{"formula": "In2SiO3", "sg": "P-1", "xc": "r2SCAN meta-GGA", "net magnetic moment μ [Bohr magnetons per atom]": 0.0}
{"formula": "Ca2NiCoN2", "sg": "P42/mnm", "xc": "DFT (PBEsol)", "remark": "the magnetic order is undecided", "net magnetic moment μ [Bohr magnetons per atom]": 0.1}